crystal; symmetry; system; theory; remark; result; experimental value
SiO₂ on 4H-SiC(0001) and (000-1) (model 4); -; "Si atom (bonded to 1 O at 1.65 Å and 3 C at 1.87 to 1.91 Å; 0.7 Å into the 4H-SiC from the interface at the Si face (0001) of 4H-SiC) in a stack"; r2SCAN ΔSCF on HSE06 geometries; "atoms' shifts narrowly missed their lab check; one small model of the interface; the frozen core made Si's shifts 12% too large in test molecules"; core-level Si 2p binding-energy shift (relative to the mean line inside the 4H-SiC) 0.64 eV; -
CCCHCHCCC(ads) → CCHCHCC(ads) + C2(ads) on Ru(0001); -; -; harmonic transition-state theory on rev-vdW-DF2; "this method missed its lab check on barriers; the barrier may be too low, as DFT didn't follow the whole path"; "log10 of the forward rate constant in s⁻¹ (200 °C) 1.2; log10 of the forward rate constant in s⁻¹ (300 °C) 3.3; log10 of the forward rate constant in s⁻¹ (400 °C) 4.7; log10 of the backward rate constant in s⁻¹ (300 °C, per site at unit coverages) 2.6"; -
WP2; Cmc21; r2SCAN structure, axes a < c < b; LAK + Boltzmann transport with a constant mean free path; not checked against measurements; "transverse orbital magnetoresistance Δρ/ρ (averaged over three axes, with field times mean free path at 100 T nm) 0.53 %; transverse orbital magnetoresistance Δρ/ρ (averaged over three axes, with field times mean free path at 1000 T nm) 29 %; longitudinal orbital magnetoresistance Δρ/ρ (averaged over three axes, with field times mean free path at 100 T nm) 0.089 %; longitudinal orbital magnetoresistance Δρ/ρ (averaged over three axes, with field times mean free path at 1000 T nm) 5.0 %"; -
amorphous InGaZnO4 of low density (4.75 g/cm³); -; "O atom (bonded to 2 In and 2 Zn; 2.51 Å from the defect) at an O vacancy holding two H (charge +2; as one H on metal and a hydroxyl; the missing O was bonded to 1 In and 3 Zn; nearest metals Zn at 1.9 Å, In at 1.9 Å, Zn at 2.0 Å, Zn at 3.1 Å and Zn at 3.2 Å)"; HSE06 on r2SCAN geometries; "such values missed their lab check; a learned potential made the glass"; quadrupole coupling C_Q of ¹⁷O -2.16 MHz; -
polar tetragonal (P4mm) PbTiO₃(001) slab between the (001) faces of two short-circuited platinum electrodes; -; 17 cation planes thick, ending in PbO, fcc Pt strained to fit the film, abrupt single-domain model, with Sr in place of all the outermost cations at its top interface, polarized away from the top interface, planes counted from the interface that the polarization points away from; r2SCAN+rVV10; not checked against measurements; "density of states at the Fermi level in cation plane 13 6.4e-05 per eV per cation; density of states at the Fermi level in cation plane 14 0.0013 per eV per cation; density of states at the Fermi level in cation plane 15 0.0033 per eV per cation; density of states at the Fermi level in cation plane 16 0.021 per eV per cation; density of states at the Fermi level in cation plane 17 0.11 per eV per cation"; -
wurtzite GaN with 16.7% Zn and 16.7% Si on the cation sublattice; -; (0001) growth plane, -2% biaxial strain, disorder represented by a single quasi-random Ga₃₂Zn₈Si₈N₄₈ supercell; HSE06 on r2SCAN+rVV10 geometries; this method missed its lab check; calculated band gap (counting any defect levels) 2.71 eV; -
beta-Si₃N₄; P6₃/m; diffusion of interstitial Ag, path: the lowest for long-range travel along one line, charge +1; DFT (r2SCAN); not checked against measurements; "migration barrier at a hydrostatic volume change of -1.5% 0.076 eV; migration barrier at a hydrostatic volume change of +1.5% 0.073 eV; migration barrier at -2% biaxial strain in the (001) plane 0.091 eV; migration barrier at +2% biaxial strain in the (001) plane 0.061 eV; migration barrier at -1% strain under uniaxial stress along [100] 0.076 eV; migration barrier at +1% strain under uniaxial stress along [100] 0.072 eV"; -
Ti₂CN; I4₁/amd; Mo diffusing by the vacancy mechanism, ordered-alloy cell, substitutional defect at Ti as a complex with a Ti monovacancy; optB86b-vdW on r2SCAN geometries; "not checked against measurements; activation energies built on it missed their lab check"; "migration barrier (along [100]) 4.64 eV; upper bound on the migration barrier (in all three dimensions) 5.13 eV; top of the highest hop in which the guest moves (above the lowest guest-vacancy pair) 4.60 eV"; -
neutral Mg atom interacting with a neutral Te atom in vacuum; -; vs. Ecm, classical scattering on the repulsive part of V(r), lowest state found; scalar-relativistic LDA; not checked against measurements; "momentum-transfer cross section (at 100 eV) 3.78 Å²; momentum-transfer cross section (at 300 eV) 2.27 Å²; momentum-transfer cross section (at 1000 eV) 1.15 Å²"; -
F in place of O at the 180° domain wall on (010) in polar orthorhombic (Pca21) Hf0.5Zr0.5O2; -; with the tetragonal pattern reversed and the polar layers in register, which is locally Pbca, cations ordered in planes that alternate along c, charge +1, defect at (0.25, 0.25, 0.25) of the non-polar parent's cell, 4-fold O site, one defect per 53 Å² of wall; r2SCAN on r2SCAN+rVV10 geometries; "not checked against measurements; uncorrected for its images' field, which can attract the wall"; "binding energy to the wall (positive if they attract) 0.002 eV; size of its energy difference between the two domains 0.014 eV"; -
vacuum-separated ZrO₂ (011) slab containing 8 cation layers and constructed from the monoclinic structure (space group P21/c); -; 3 NH₃ adsorbed on each surface per 38 Å² cell; r2SCAN+rVV10; not checked against measurements; "mean bond length in cation layer 1 (counted from the surface, mean of both faces) 2.159 Å; mean bond length in cation layer 2 (counted from the surface, mean of both faces) 2.138 Å; mean bond length in cation layer 3 (counted from the surface, mean of both faces) 2.139 Å; mean bond length in cation layer 4 (counted from the surface, mean of both faces) 2.142 Å"; -
nitrided SiO₂ layer on (110)-oriented Si; -; "Si atom (bonded to 1 H at 1.47 Å and 3 O at 1.61 to 1.62 Å; 6.1 Å into the amorphous SiO2 from the interface) in a stack"; HSE06 ΔSCF; "atoms' shifts narrowly missed their lab check; one small model of the interface; the frozen core made Si's shifts 12% too large in test molecules; includes this model's interface dipole"; core-level Si 2p binding-energy shift (relative to the mean line inside the Si) 3.18 eV; -
gas-phase Hf(OH)₃ fragmentation yielding Hf(OH)₂ and OH; -; -; CCSD(T)//ωB97X-D3(BJ); not checked against measurements; bond dissociation energy at 0 K 5.34 eV; -
Si0.5Ge0.5(100)-(2×1), with one Cl on each dimer atom, after adsorbing 19.6 O per nm²; -; removal of one surface atom as GeCl(g), 1.23 nm² cell; rev-vdW-DF2//r2SCAN+rVV10; "not checked against measurements; a rebuilt layer, which a real surface needn't reach; an upper bound; one random arrangement of the alloy"; removal energy (at the easiest site found, with any ligands taken from the surface) 5.06 eV; -
Ta(NMe2)5 adsorbed on hydroxylated anatase TiO2(001), with 4.7 terminal OH per nm²; -; adsorbed as the whole molecule, 0.78 per square nanometre; r2SCAN+rVV10; "the gap nearly closes, so it's sensitive to the cell and method; the real surface's reconstruction is left out; at best metastable, as a reacted form is lower in r2SCAN+rVV10"; "shortest nonbonded distance from adsorbate H to surface Ti 3.24 Å; largest change in Ta-N bond length on adsorption 0.010 Å"; -
uncovered, distorted (100) face of TaN in its cubic phase; -; "O atom (bonded to Mo, and to Ta of the surface; one of 2 alike) of intact adsorbed MoO2Cl2, coverage = 0.65/nm2"; r2SCAN ΔSCF on r2SCAN+rVV10 geometries; "its lab check passed, but had no case like this; the thin slab distorts; the surface is metastable, as it has a lower form; the slab is probably too thin, so it may be 0.4 eV off"; core-level O 1s binding energy (from the Fermi level, calibrated to one measured line) 530.12 eV; -
the gas-phase reaction [MoH5]2 → 2 MoH5; -; -; a collision-limit estimate on CCSD(T)//PBE0-D3(BJ); not checked against measurements; "log10 of an upper bound on the high-pressure rate constant in s⁻¹ (200 °C) -19.2; log10 of an upper bound on the high-pressure rate constant in s⁻¹ (300 °C) -12.5; log10 of an upper bound on the high-pressure rate constant in s⁻¹ (400 °C) -7.8"; -
Al on Pt's site in a stack of monoclinic HfO2(010) between Pt(111) electrodes; -; electrode surface layer at interface 1, local coordination 1×O + 9×Pt, areal concentration 9.4×10¹³ cm⁻²; hybrid DFT (HSE06); "one site in one model; run without spin; only its sign was checked against measurements"; shift of the electron barrier (positive if the effective work function rises) -0.03 eV; -
RuC; P-6m2; -; RPBE//rev-vdW-DF2; "not checked against measurements; has imaginary modes"; "harmonic free energy of formation at 200 °C 0.581 eV/atom; harmonic free energy of formation at 300 °C 0.574 eV/atom; harmonic free energy of formation at 400 °C 0.567 eV/atom"; -
water attack on the SiN_x model cluster Si(NH₂)(OH)₂-NHSiH₃ in the aqueous phase with rupture of the Si–N bond; -; extra explicit H2O: 3, medium: pure water, mechanism: associative; ωB97M-V/SMD//B3LYP-D4; this method missed its lab check; Gibbs energy of the product complex relative to the separated reactants (25 °C) -33.3 kJ/mol; -
reaction Ta(CH₃)₃Cl₂* + H* → Ta(CH₃)₃Cl* + HCl* on Al-terminated Al₃Ta(110); -; -; r2SCAN+rVV10//rev-vdW-DF2; "the same calculation in rev-vdW-DF2 missed its lab check; an adsorbed state has a lower form, perhaps behind a barrier; only an estimate, as no saddle converged"; activation barrier from the separately adsorbed reactants 0.65 eV; -
CoSb2; Pnnm; r2SCAN structure, axes c < a < b; LAK; -; mean Fermi velocity 5.47 ×10⁵ m/s; -
Mo2GaC MAX phase; P63/mmc; -; DFT (r2SCAN); -; "lattice constant a 3.059 Å; lattice constant c 13.071 Å"; a = 3.01, c = 13.18 Å (MAX phase)
substrate-free HfO₂ film with a thickness of 8 cation layers, cut parallel to the (011) plane of the polar Pca21 crystal; -; P along c, 1 F⁻ adsorbed on the P+ surface and 1 F substituting for O on the P− surface per 37 Å²; r2SCAN+rVV10; not checked against measurements; "surface energy (mean of both faces, relative to the crystal and free HF and H2O at 0 K) 1.26 J/m²; energy relative to the bulk monoclinic (P21/c) phase and free HF and H2O at 0 K 411.4 meV per cation; energy of the crystal that it was cut from relative to the bulk monoclinic (P21/c) phase 44.8 meV per cation; vacuum level at the polarization's positive face minus that at its negative face 2.07 eV"; -
protolytic elimination of HCl from BCl₃ + (CH₃)₂NNH₂ to form BCl₂NHN(CH₃)₂ in the gas phase; -; -; CCSD(T)//ωB97X-D3(BJ); the same calculation in ωB97M-V missed its lab check on activation energies; activation enthalpy at 298 K (from separated reactants, singlet path) 13.3 kJ/mol; -
180°-twisted HfSe₂ bilayer with AbC AcB stacking; -; under 2 GPa of vertical compressive stress, atomic planes lettered upward, capitals mark anions; HSE06 on r2SCAN+rVV10 geometries; not checked against measurements; mean electrostatic potential at the upper layer's atoms minus the lower's 54.3 mV; -
a-HfF₄; -; ligand transfer F* + AlCl(CH3)2 → Cl* + AlF(CH3)2, which hands Cl to a top Hf atom (originally bonded to 6 F), 1.39 nm^2 surface supercell; transition-state theory on RPBE//r2SCAN+rVV10; "r2SCAN+rVV10 missed its lab check on barriers; a barrierless path may exist; a ligand has nearly transferred in the adsorbed state; a lower path may exist; much of the barrier may be the way back from a partly reacted state; one site of one small amorphous model; the products lie above the transition state"; "log10 of the rate constant of crossing the barrier in s⁻¹ (from the adsorbed state, 150 °C) 3.1; log10 of the rate constant of crossing the barrier in s⁻¹ (from the adsorbed state, 250 °C) 5.1; log10 of the rate constant of crossing the barrier in s⁻¹ (from the adsorbed state, 350 °C) 6.5"; -
an O vacancy near the interface of HfO2/SiO2 on Si0.5Ge0.5(001) strained to Si; -; 2.2 Å into the amorphous SiO2 from interface 1, the upper (001) face of Si0.5Ge0.5 against SiO2, at a site bonded to 2 Si, Fermi level at the VBM of Si0.5Ge0.5, against O2 molecules; hybrid DFT (HSE06); "one site in one model; not checked against measurements"; formation energy (charge 0) 5.41 eV; -
an isolated pair of neutral Be atoms; -; lowest electronic state found, head-on collision, by centre-of-mass energy; scalar-relativistic ωB97M-V; not checked against measurements; "distance of closest approach (at 1 eV) 1.818 Å; distance of closest approach (at 3 eV) 1.479 Å; distance of closest approach (at 10 eV) 1.069 Å; distance of closest approach (at 30 eV) 0.695 Å; distance of closest approach (at 100 eV) 0.4299 Å; distance of closest approach (at 300 eV) 0.2626 Å"; -
Ni₂Al₃; P-3m1; diffusion of interstitial H, at the highest-energy saddle point for 3D diffusion, H coordinated by 2 Al and 2 Ni; DFT (r2SCAN); -; "shortest H-Al distance 1.69 Å; shortest H-Ni distance 2.01 Å; distance of H from the nearest ideal Al site 1.41 Å; length of H's hop 1.84 Å"; -
amorphous In2O3; -; O atom (of those within 4 Å) whose 1s level changes most at an O vacancy (charge 0); LAK with a full core hole on r2SCAN geometries; "such values missed their lab check; a learned potential made the glass; most sites may ionize in a larger cell; some sites aren't minima in HSE06; some sites include a lasting rearrangement of the glass"; "shift of the onset of the O K-edge absorption (relative to the same atom without the defect, mean over 12 sites) -0.29 eV; shift of the onset of the O K-edge absorption (relative to the same atom without the defect, lowest of 12 sites) -0.83 eV; shift of the onset of the O K-edge absorption (relative to the same atom without the defect, highest of 12 sites) 0.22 eV; scatter (1σ) of the shift of the onset of the O K-edge absorption (over 12 sites) 0.30 eV; shift of the onset of the O K-edge absorption (relative to the same atom without the defect, mean over the 5 sites where it's bonded to 3 In) -0.34 eV; shift of the onset of the O K-edge absorption (relative to the same atom without the defect, mean over the 7 sites where it's bonded to 4 In) -0.26 eV"; -
loss of one H atom from adsorbed AlH₃Cl to the surface, forming AlH₂Cl* and H*, on Al-terminated RuAl(100); -; -; r2SCAN+rVV10//rev-vdW-DF2; the same calculation in rev-vdW-DF2 missed its lab check; activation barrier from the adsorbed reactant 1.12 eV; -